Computed values

crystal  space group  method  calculated smallest direct gap [eV]
IrO(NO₃)₂  No. 15  r²SCAN+rVV10  0.45